Simulation summary

PBEsol predicts that TaRhNiCu (space group I-4m2) has a second-order elastic constant C13 of 207.1 GPa, a second-order elastic constant C33 of 346.4 GPa, a second-order elastic constant C44 of 119.6 GPa, a polycrystalline Poisson's ratio ν (Hill average) of 0.334, a longitudinal sound velocity vl (polycrystalline) of 5.312 km s⁻¹ and a transverse elastic wave velocity in the polycrystal of 2.654 km s⁻¹.
SG4 predicts that ordered MgS0.8Se0.2 (space group I4/mmm) has a second-order elastic constant C13 of 38.78 GPa, a second-order elastic constant C33 of 152.7 GPa, a second-order elastic constant C44 of 50.84 GPa, a polycrystalline Poisson's ratio ν (Hill average) of 0.218, a longitudinal sound velocity vl (polycrystalline) of 6.931 km s⁻¹ and a transverse elastic wave velocity in the polycrystal of 4.161 km s⁻¹.
PBEsol gives ordered PbS0.2Te0.8 (space group R-3m) a second-order elastic constant C13 of 36.87 GPa, a second-order elastic constant C33 of 66.73 GPa, a second-order elastic constant C44 of 45.97 GPa, a polycrystalline Poisson's ratio ν (Hill average) of 0.256, a longitudinal sound velocity vl (polycrystalline) of 3.190 km s⁻¹ and a transverse elastic wave velocity in the polycrystal of 1.827 km s⁻¹.
PBEsol gives Pb6STe5 (space group P-3m1) a second-order elastic constant C13 of 36.52 GPa, a second-order elastic constant C33 of 66.35 GPa, a second-order elastic constant C44 of 45.70 GPa, a polycrystalline Poisson's ratio ν (Hill average) of 0.255, a longitudinal sound velocity vl (polycrystalline) of 3.175 km s⁻¹ and a transverse elastic wave velocity in the polycrystal of 1.821 km s⁻¹.